DFT results

Task: estimate the HSE06 result for CaWO4 (I41/a).
Answer: theoretical VBM–CBM gap 5.71 eV

Q: What does r²SCAN give for Ba3IrN3 (P63/m)?
A: The theoretical VBM–CBM gap is 0.00 eV.

Task: estimate the HSE06 result for Cr4SnS8 (No. 216).
Answer: theoretical VBM–CBM gap 0.91 eV

Q: What does r2SCANh give for Cu2AlBSe4 (No. 82)?
A: The theoretical VBM–CBM gap is 2.58 eV.